DFT-r2SCAN run on orthorhombic SrCo2GeN in No. 63, (100) face, d_slab = 3.9 Å finished: E_surf = 1.36 J/m²
DFT-HSE06 run on tetragonal BaPd4Ge4 (barium palladium germanide) in No. 87, (001) face, d_slab = 4.8 Å (remark: doubtful: it includes the strain energy of another functional's geometry) finished: E_surf = 0.68 J/m²
DFT-r2SCAN run on hexagonal intermetallic Mn3Ni in No. 194, (0001) face, d_slab = 5.9 Å finished: E_surf = 1.39 J/m²
DFT-HSE06 run on Y2ZrCo2 in Immm, (100) surface, 3.8 Å film (remark: doubtful: it includes the strain energy of another functional's geometry) finished: E_surf = 1.22 J/m²
MEAM (force field) run on hexagonal intermetallic Pt5Ni in No. 189, (10-10) face, d_slab = 12.2 Å finished: E_surf = 2.22 J/m²
DFT-r2SCAN run on orthorhombic intermetallic Ir2Ni5Ga in No. 69, (110) face, d_slab = 10.4 Å finished: E_surf = 2.04 J/m²
HISS run on trigonal intermetallic NiAgCu2In2 in No. 156, (11-20) face, d_slab = 6.6 Å (remark: doubtful: it includes the strain energy of another functional's geometry) finished: E_surf = 1.16 J/m²
DFT-r2SCAN run on Ca4AgCuN2 in Amm2, (010) surface, 3.5 Å film finished: E_surf = 0.89 J/m²
DFT-PBEsol run on tetragonal ZrCo2P2 (zirconium cobalt phosphide) in No. 139, (100) face, d_slab = 7.3 Å finished: E_surf = 2.19 J/m²
MS1 run on SrYAgSSe2 in Cmcm, (110) surface, 3.9 Å film (remark: doubtful: it includes the strain energy of another functional's geometry) finished: E_surf = 0.65 J/m²
DFT-HSE06 run on Rh2ZnGe in P4/mmm, (110) surface, 8.5 Å film (remark: doubtful: it includes the strain energy of another functional's geometry) finished: E_surf = 1.26 J/m²
HSE12s run on La5As4Bi in I4/mmm, (110) surface, 9.3 Å film (remark: doubtful: it includes the strain energy of another functional's geometry) finished: E_surf = 0.55 J/m²
TM run on rock-salt CrN in Fm-3m, (001) surface, 6.1 Å film (remark: not the ground state) finished: E_surf = 1.69 J/m²
MACE-MPA-0 (machine-learned potential) run on YScInAl in F-43m, (110) surface, 7.5 Å film finished: E_surf = 0.96 J/m²
MS0 run on monoclinic Ti2HgBr4 (titanium mercury bromide) in No. 12, (010) face, d_slab = 8.6 Å (remark: doubtful: it includes the strain energy of another functional's geometry) finished: E_surf = 0.24 J/m²
r2SCAN+D3(BJ)-ATM run on tetragonal TaTi2O6 (tantalum titanium oxide) in No. 136, (001) face, d_slab = 17.9 Å (remark: doubtful) finished: E_surf = 1.48 J/m²